Computed values

## Sc₂Hf₃Ir₃Cu₂Sn₂Sb₃ in P3m1
DFT-r2SCAN results
G-modulus: 68 GPa
E: 173 GPa

## AgAl5S8 in F-43m
DFT-r2SCAN results
E_form: -1.1 eV atom⁻¹

## Na2BiNbO6 in R3
DFT-r2SCAN results
mass density: 5.41 g/cc
ΔE vs. competing phases: 45 meV per atom
cohesive energy per atom: 4.76 eV atom⁻¹

## NiGaSi in P4/nmm, (101) surface
RPBE results
ΔE_ads(OH) at the RPBE level: -0.69 eV

## Ba4Mn4VO3(PO4)(P2O7)3 in P1
r2SCAN+U results
remark: the magnetic order is undecided
site magnetic moment (max.): 4.20 μB
spontaneous magnetization: 0.00 T
energy of the lowest non-ferromagnetic order relative to the ferromagnetic state: -2 meV per magnetic atom

## Sc₂Ge₃Br in Cmcm
r2SCAN+rVV10 results
E_form: -0.9 eV atom⁻¹

## Sr₅Bi₂Te₂ in R3
r2SCAN+rVV10 results
atomic volume: 37 Å³ per atom

## baddeleyite-type HfO₂
DFT-r2SCAN results
magnetization M: 0.0 Bohr magnetons per atom

## NiAs-type PtSn
DFT-r2SCAN results
G-modulus: 48 GPa
E: 130 GPa

## In₂GaAlP₄ in P222₁, P-site Si (SiP)
r2SCAN+rVV10, against HSE06's band edges results
deepest defect level measured from the nearest band edge: 0.26 eV
acceptor ionisation energy (EA − EV): 0.26 eV
classical capture barrier height in the configuration coordinate diagram: 7.55 eV
acceptor PL peak energy: 1.91 eV

## KIn₃As₂Se₂ in I-4m2
G0W0@r2SCAN (with r2SCAN's spin-orbit coupling added) results
computed direct bandgap Eg,dir (G0W0 with SOC): 1.20 eV
computed Eg,dir − Eg (G0W0+SOC): 0.03 eV

## Ti3AlGeSi4 in I41/amd, (001) surface
DFT-r2SCAN results
meta-GGA (r2SCAN) adsorption energy for *H: -0.20 eV

## Th₂ScBi₂Se in P-3m1
r2SCAN+rVV10 results
mass density: 9.67 g/cc
ΔE vs. competing phases: 24 meV per atom
cohesive energy per atom: 5.23 eV atom⁻¹
D(EF): 0.74 per eV per atom

## AgCuZnSiTe4 in I-4
DFT-HSE06 results
computed Eg^dir: 1.46 eV
computed fundamental gap including spin–orbit effects: 1.20 eV
mass density: 5.64 g/cc
ΔE vs. competing phases: 21 meV per atom

## CsYSeS in P2₁/m
DFT-HSE06 results
computed Eg^dir: 2.81 eV
computed fundamental gap including spin–orbit effects: 2.74 eV

## CsNO₃ in Pnma
r2SCAN+rVV10 results
G-modulus: 11 GPa
E: 29 GPa

## B-Ta2O5 in C2/c
r2SCAN+rVV10 results
⟨γ⟩_Wulff: 1.33 J/m²
fractional area of the dominant set of symmetry-equivalent faces on the Wulff polyhedron: 29 %
flatness of the Wulff construction: 1
elongation of the equilibrium crystal shape: 1.21
Wadell sphericity of the Wulff polyhedron: 0.92
formation energy of a 5 nm nanoparticle: -3.004 eV atom⁻¹

## Ca₁₂HgPb₃Sn₄As₆Se₁₀ in P-3m1
r2SCAN+rVV10 results
E_form: -1.5 eV atom⁻¹

## Y₂OsIr₃ in R-3m, (10-11) surface plane
DFT-r2SCAN results
γ_surf: 2.1 J/m²

## Ta3VAsP3 in Pmm2, (013) surface
DFT-PBEsol results
γ_surf: 2.4 J/m²

## PbAl₂O₄ in Cmcm
DD-RSH-CAM with spin-orbit coupling results
computed Eg: 5.4 eV

## K₃Na₅Ba₄O₈ in P-3m1
r2SCAN+rVV10 results
G-modulus: 26 GPa
E: 66 GPa

## Ti₂W₃SbAs₉ in C2/m
DFT-r2SCAN results
atomic volume: 18 Å³ per atom

## SrCa2F6 in I4/mmm
DFT-HSE06 results
computed Eg: 9.2 eV